Calculated properties

At the DFT (PBEsol) level, Mg₆Sb₃As (R3̄m) shows an average volume per atom of 27.3 Å³ per atom.
At the PBEsol+D3(BJ) level, AuAgGa2 (Fm-3m) shows an average volume per atom of 16.2 Å³ per atom.
According to DFT (PBEsol), AlBiPAs (P3m1) (in the unit cell of InAlPAs) has an electronic density of states near the Fermi level (within about 0.2 eV) of 0.303 states/eV per atom and an average v_F of 5.083 10⁵ m/s.
According to DFT (PBEsol), defect chalcopyrite zinc gallium selenide (I4̄) (biaxial ε_∥ = +1%, (001) plane) has an a-axis length of 5.560 angstrom, a cell length c of 10.76 angstrom, a crystallographic density D_x of 5.199 g/cc, a nearest-neighbor distance averaged over all atoms of 2.430 angstrom, a shortest Se–X distance (X in the first shell) of 2.425 angstrom and a longest Se–neighbour distance in the first coordination sphere of 2.461 angstrom. As measured, unstrained ZnGa2Se4 (defect chalcopyrite, I-4) has a = 5.496, c = 10.99 Å (298 K, structure assignment uncertain) and a density of 5.21 g/cm³ (structure type marked uncertain).
At the DFT (PBE) level, Na2PrTe2F (Cmmm) shows an electronic density of states near the Fermi level (within about 0.2 eV) of 1.028 states/eV per atom, a degree of spin polarisation around E_F of 95.61 % and a largest on-site spin moment of 2.014 μ_B.
According to HSE06@PBE, Ba₂OS (R3̄m) (biaxial ε_∥ = -1%, (0001) plane) has a computed VBM–CBM gap of 2.96 eV.
According to PBE+rVV10L, PtSnSe₄ (P3m1) (in the unit cell of SnPtS₄) has an electronic density of states near the Fermi level (within about 0.2 eV) of 0.140 states/eV per atom.
At the MACE-MPA-0 (machine-learned potential) level, C40 vanadium disilicide shows a relative energy E_rel (reference: P6422 structure) of 0.00 meV atom⁻¹.
At the DFT (PBE) level, Ca₃GeSe₄ (Pm3̄m) shows a computed direct band gap of 0.754 eV.
At the HSEsol level, an atomically thin sheet of TiF₃ (titanium trifluoride) (biaxial strain ε_∥ = +2%) (remark: doubtful: this k-mesh is coarse for a metal) shows an E_vac − E_VBM of 6.83 eV.
According to DFT-LDA, CdMgTe₂ (R3m) has a computed direct band gap of 1.288 eV.
At the LDA+SOC level, ZnCaSeTe (P3m1) (remark: doubtful) shows a hole conductivity effective mass (directional harmonic mean) of 0.194 mₑ.
At the TPSS level, NiKPS₄ (P4₂/mnm) (biaxial ε_∥ = +3%, (001) plane) shows an average electron effective mass of 1.31 mₑ.
At the MACE-MPA-0 (machine-learned potential) level, Sc₄Sb₂O (I4/mmm) shows a second-order elastic constant C44 of 3.35 GPa.
At the DFT (PBE) level, SnAl₅Cr₂ (C2/m) shows an average volume per atom of 15.7 Å³ per atom.
According to DFT (PBE), GaIn₃Sb₄ (Cm) (biaxial ε_∥ = -1%, (001) plane) has an E_strained − E_unstrained of 1.425 meV atom⁻¹ and an average in-plane stress (σ_xx + σ_yy)/2 (tensile > 0) of -0.668 GPa.
According to PBE+D3(BJ), HfNBr (hafnium nitride bromide) (Pmmn) (under 2 GPa pressure) has a computed direct band gap of 2.123 eV.
According to DFT (PBEsol), Ni₃TaGeSi₃ (Pm) (biaxially strained by +1.5% in the (001) plane, cell otherwise fixed) has a nearest-neighbor distance averaged over all atoms of 2.375 angstrom, a shortest Ge–X distance (X in the first shell) of 2.464 angstrom and a longest Ge–neighbour distance in the first coordination sphere of 2.945 angstrom.
According to DFT (PBEsol), Al₅Sc₃N₈ (Cm) has a mean bond length between the Sc site and its 4 nearest neighbours of 2.063 angstrom.
According to CHGNet 0.3.0 (machine-learned potential), WLi₄O₄ (I4/m) has an average volume per atom of 11.0 Å³ per atom.
At the r2SCAN meta-GGA level, Nb₃Te₄ (P6₃/m) shows an electronic density of states near the Fermi level (within about 0.4 eV) of 0.383 states/eV per atom.
According to r2SCAN meta-GGA, NbTa₅N₆ (Cm) has a heat of formation of -1.35 eV atom⁻¹.
According to DFT-LDA, GeSi₂C₂ (R3m) (under 0.5 GPa pressure) has an electronic density of states near the Fermi level (within about 0.2 eV) of 0.207 states/eV per atom.
At the PET-OMAD-S (machine-learned potential) level, TlCu₂Lu (Fm3̄m) shows an average volume per atom of 17.3 Å³ per atom.
At the DFT (PBE) level, Rb₂N₂O₃Se₂S (Pm) (biaxially strained by +1.6% in the (001) plane, cell otherwise fixed) (remark: doubtful) shows an average electron effective mass of 1.33 mₑ.
At the SevenNet-0 (machine-learned potential) level, ScTaO₄ (scandium tantalate) (Cmc2₁) shows an average volume per atom of 13.1 Å³ per atom.
According to DFT (PBE), GaAlO3 (R-3) (+0.8% biaxial strain in the (0001) plane) has an E_strained − E_unstrained of 1.784 meV atom⁻¹ and an average in-plane stress (σ_xx + σ_yy)/2 (tensile > 0) of 3.788 GPa.
According to DFT (PBEsol), Ga₄Fe₆Li (R3̄m) has a net spin moment of 1.03 μB/atom.
At the DFT-LDA level, CuAu-ordered GaInP₂ (P4̄m2) shows a computed VBM–CBM gap of 0.85 eV. When Ga0.5In0.5P (alloy, F-43m) is measured, the band gap is 1.92 eV (298 K, totally disordered alloy, near 1:1 Ga:In).
At the RPBE level, BaPbTiSnO6 (P42/mmc) (-2.4% uniaxial strain along [001]) (remark: doubtful) shows a hole conductivity effective mass (directional harmonic mean) of 1.485 mₑ.
According to optB88-vdW, SnHfTe₄ (I4̄) (biaxial ε_∥ = -1.2%, (001) plane) (remark: doubtful: the gap is so narrow that the bands may be inverted) has a hole conductivity effective mass (directional harmonic mean) of 0.473 mₑ.
According to DFT (PBE), BiNbTa₂O₁₀ (Amm2) has a computed direct band gap of 1.207 eV.